Simulation summary

ordered SnSi1.5Ge0.5C2 (#156), biaxially strained by -0.75% in the (0001) plane by LAK => theoretical band gap E_g 0.00 eV
ordered In0.75Al0.25N (#6), biaxially strained by -1.5% in the (100) plane by PBE+D3 => theoretical band gap E_g 0.48 eV
α-berlinite (AlPO4) by HSE06@PBE => theoretical band gap E_g 7.46 eV; vs experiment: AlPO4 (phase not stated): optical gap 8.1 eV
ordered Rb0.5K0.5LaS2 (#12), using the RbKHo2S4 cell parameters by GGA-PBE => theoretical band gap E_g 2.32 eV